Calculations on monoclinic Ni5Rh4Zn (C2/m) with r²SCAN yield a ħω_p of 4.50 eV, an rms electron group velocity at EF of 3.07 ×10⁵ m/s, an interconnect figure of merit ρλ of 9.72 ×10⁻¹⁶ Ω m², a smallest intraband plasma frequency of 3.80 eV, a largest principal plasma frequency of 4.82 eV and a ρλ product along the best axis of 8.34 ×10⁻¹⁶ Ω m².

Calculations on Sc3HfGeSi7 (Pmm2) with r²SCAN yield a ħω_p of 4.49 eV, an rms electron group velocity at EF of 6.68 ×10⁵ m/s, an interconnect figure of merit ρλ of 17.4 ×10⁻¹⁶ Ω m², a smallest intraband plasma frequency of 2.48 eV, a largest principal plasma frequency of 5.35 eV and a ρλ product along the best axis of 12.4 ×10⁻¹⁶ Ω m².

With r²SCAN, we obtain for tetragonal CaMg2Au4 (I4/mmm) a ħω_p of 5.44 eV, an rms electron group velocity at EF of 8.76 ×10⁵ m/s, an interconnect figure of merit ρλ of 16.6 ×10⁻¹⁶ Ω m², a smallest intraband plasma frequency of 5.14 eV, a largest principal plasma frequency of 5.59 eV and a ρλ product along the best axis of 15.7 ×10⁻¹⁶ Ω m².

Calculations on monoclinic La4IrSn2 (C2/m) with r²SCAN yield a ħω_p of 2.35 eV, an rms electron group velocity at EF of 2.58 ×10⁵ m/s, an interconnect figure of merit ρλ of 24.8 ×10⁻¹⁶ Ω m², a smallest intraband plasma frequency of 2.03 eV, a largest principal plasma frequency of 2.84 eV and a ρλ product along the best axis of 17.9 ×10⁻¹⁶ Ω m².

With r²SCAN, we obtain for orthorhombic Mg4ZnGa2 (Cmcm) a ħω_p of 5.45 eV, an rms electron group velocity at EF of 8.16 ×10⁵ m/s, an interconnect figure of merit ρλ of 14.5 ×10⁻¹⁶ Ω m², a smallest intraband plasma frequency of 5.02 eV, a largest principal plasma frequency of 5.68 eV and a ρλ product along the best axis of 13.6 ×10⁻¹⁶ Ω m².

Calculations on monoclinic RuAgSb6 (C2/m) with r2SCAN+rVV10 yield a ħω_p of 2.11 eV, an rms electron group velocity at EF of 3.13 ×10⁵ m/s, an interconnect figure of merit ρλ of 38.6 ×10⁻¹⁶ Ω m², a smallest intraband plasma frequency of 1.75 eV, a largest principal plasma frequency of 2.43 eV and a ρλ product along the best axis of 30.0 ×10⁻¹⁶ Ω m².

With r²SCAN, we obtain for rhombohedral ThSc2 (R-3m) a ħω_p of 4.32 eV, an rms electron group velocity at EF of 3.72 ×10⁵ m/s, an interconnect figure of merit ρλ of 10.6 ×10⁻¹⁶ Ω m², a smallest intraband plasma frequency of 3.47 eV, a largest principal plasma frequency of 4.69 eV and a ρλ product along the best axis of 9.33 ×10⁻¹⁶ Ω m².

Calculations on trigonal CaY3Pt8 (P3m1) with r²SCAN yield a ħω_p of 2.91 eV, an rms electron group velocity at EF of 3.43 ×10⁵ m/s, an interconnect figure of merit ρλ of 21.4 ×10⁻¹⁶ Ω m², a smallest intraband plasma frequency of 2.83 eV, a largest principal plasma frequency of 3.07 eV and a ρλ product along the best axis of 19.4 ×10⁻¹⁶ Ω m².